{"compound": "Ni2Sc3Zn9", "space_group": "Immm", "method": "r2SCAN", "product of bulk resistivity and electron mean free path [10⁻¹⁶ Ω m²]": 12.8, "ρ × λ (best axis) [10⁻¹⁶ Ω m²]": 10.7, "resistivity × electron MFP, worst axis [10⁻¹⁶ Ω m²]": 15.8, "transport spin polarization (negative if minority spins dominate) [%]": 0.00}
{"compound": "cubic BaSnO3", "space_group": "Pm-3m", "method": "r²SCAN0", "ΔE_f [eV per atom]": -2.47}
{"compound": "C3Fe17Tm2", "space_group": "R-3m", "method": "r2SCAN", "calculated density [g/cc]": 8.11, "signed distance to the hull of all other phases (positive above) [meV atom⁻¹]": 50, "D(E_F) [per eV per atom]": 0.52}
{"compound": "AgK5O2S", "space_group": "P4/mmm", "method": "harmonic phonons in HSE06 (as a correction to r²SCAN's)", "lowest zone-center optical phonon frequency (HSE06, imaginary shown as negative) [cm⁻¹]": 55, "ω_max(Γ) (HSE06, no LO-TO splitting) [cm⁻¹]": 537, "minimum phonon frequency over cell-doubling q-points from HSE06 (negative values denote imaginary frequencies) [cm⁻¹]": -15, "wavenumber of the largest imaginary mode at the HSE06 level (written as negative, 0 if absent) [cm⁻¹]": -15, "maximum phonon frequency (HSE06) [cm⁻¹]": 593}
{"compound": "BiO4Zr", "space_group": "P-1", "method": "the Bethe-Salpeter equation for an X-ray absorption spectrum (on r²SCAN's bands)", "remark": "at one of O's 8 sites", "O K-edge XANES first-peak cross section (BSE) [Mb]": 1.40}
{"compound": "Mg2ZrN2", "space_group": "P-3m1", "method": "r²SCAN+rVV10", "ΔE_f [eV per atom]": -1.24}
{"compound": "kotulskite (PdTe)", "space_group": "P63/mmc", "system": "(21-30) surface", "method": "r2SCAN", "specific surface energy [J/m^2]": 0.50}
{"compound": "CGaHf2Zr (023)", "space_group": "Cmcm", "method": "r2SCAN", "specific surface energy [J/m^2]": 2.15}
{"compound": "Ni11O13Zn2", "space_group": "Immm", "method": "r²SCAN+U", "ΔE_f [eV per atom]": -1.29}
{"compound": "karrooite (MgTi2O5)", "space_group": "Cmcm", "method": "r²SCAN+U", "Γ_4ph/Γ_total of heat-carrying phonons at room temperature (r2SCAN+U, BTE) [%]": 6.8}
{"compound": "OsAl", "space_group": "Pm-3m", "system": "(210) surface", "method": "PBEsol", "specific surface energy [J/m^2]": 2.91}
{"compound": "BiGa2P", "space_group": "I-42d", "method": "HSE06", "calculated band-gap energy [eV]": 0.44}